{"formula": "Fe4AlSi3", "sg": "P4/mmm", "case": "-2.4% biaxial strain in the (100) plane", "xc": "LAK", "remark": "doubtful: the k-mesh, or the interpolation on it, may be too coarse", "density of states within about 0.2 eV of the Fermi energy [states/eV per atom]": 0.261}
{"formula": "antiperovskite Lu3AlC", "case": "with the lattice vectors of Lu3TlC", "xc": "SCAN", "density of states within about 0.2 eV of the Fermi energy [states/eV per atom]": 0.136}
{"formula": "Ce2PdGe", "sg": "P2_1/m", "xc": "r²SCAN", "density of states within about 0.2 eV of the Fermi energy [states/eV per atom]": 1.304, "spin polarization near the Fermi level [%]": 64.07, "maximum atom-resolved spin moment [Bohr magnetons]": 0.942}
{"formula": "CsCl-type RhFe", "case": "with the lattice vectors of RhGa", "xc": "TM", "density of states within about 0.2 eV of the Fermi energy [states/eV per atom]": 1.001, "average Fermi velocity [10⁵ m/s]": 3.045, "spin polarization near the Fermi level [%]": -81.54, "maximum atom-resolved spin moment [Bohr magnetons]": 3.209, "measured": "unstrained RhFe (CsCl type, Pm-3m): ordered moment 3.17 μB (for Fe, ferromagnetic state above 320 K, near-equiatomic)"}
{"formula": "La4NiPdN4", "sg": "Cmmm", "case": "biaxially strained by +2.4% in the (001) plane", "xc": "HSE06", "remark": "doubtful: the average over energy may be far from the value at the Fermi level itself, and can even change the other way", "density of states within about 0.2 eV of the Fermi energy [states/eV per atom]": 0.042}
{"formula": "FeRu7", "sg": "Fm-3m", "xc": "rSCAN", "density of states within about 0.2 eV of the Fermi energy [states/eV per atom]": 0.963, "spin polarization near the Fermi level [%]": -2.13, "maximum atom-resolved spin moment [Bohr magnetons]": 2.728}
{"formula": "CeZnMg", "sg": "P6_3/mmc", "xc": "r²SCAN", "density of states within about 0.2 eV of the Fermi energy [states/eV per atom]": 0.945, "spin polarization near the Fermi level [%]": 51.05, "maximum atom-resolved spin moment [Bohr magnetons]": 1.166}
{"formula": "AlMo3", "sg": "Fm-3m", "xc": "vdW-DF3-opt2", "density of states within about 0.2 eV of the Fermi energy [states/eV per atom]": 0.840, "average Fermi velocity [10⁵ m/s]": 4.459, "Voigt–Reuss–Hill shear modulus [GPa]": 63.74, "polycrystalline Young's modulus (Hill) [GPa]": 174.5, "c11 [GPa]": 264.4, "c12 [GPa]": 200.9}
{"formula": "Ta2Ir2Zn", "sg": "P4/mbm", "xc": "r²SCAN", "density of states within about 0.2 eV of the Fermi energy [states/eV per atom]": 0.484}
{"formula": "CaCuTe2", "sg": "P4/mmm", "xc": "PBEsol", "density of states within about 0.2 eV of the Fermi energy [states/eV per atom]": 0.572, "average Fermi velocity [10⁵ m/s]": 4.621}
{"formula": "SnZrMoS6", "sg": "P3m1", "xc": "OFR2", "density of states within about 0.2 eV of the Fermi energy [states/eV per atom]": 0.231}
{"formula": "bcc metallic silver", "xc": "OFR2", "density of states within about 0.2 eV of the Fermi energy [states/eV per atom]": 0.280, "average Fermi velocity [10⁵ m/s]": 13.82}
{"formula": "CaNiCoC2", "sg": "I-4m2", "xc": "PBEsol", "density of states within about 0.2 eV of the Fermi energy [states/eV per atom]": 0.678, "Voigt–Reuss–Hill shear modulus [GPa]": 53.14, "polycrystalline Young's modulus (Hill) [GPa]": 141.3, "c11 [GPa]": 295.5, "c12 [GPa]": 77.25, "c13 [GPa]": 80.74}
{"formula": "TiTaRe2Mo2", "sg": "Imm2", "case": "at 5 gigapascals", "xc": "PBEsol", "density of states within about 0.2 eV of the Fermi energy [states/eV per atom]": 1.097}
{"formula": "ordered Ta0.8Nb0.2Mo", "sg": "P4/mmm", "xc": "PBEsol", "density of states within about 0.2 eV of the Fermi energy [states/eV per atom]": 0.637}
{"formula": "mitrofanovite Pt3Te4", "xc": "rev-vdW-DF2", "density of states within about 0.2 eV of the Fermi energy [states/eV per atom]": 0.389}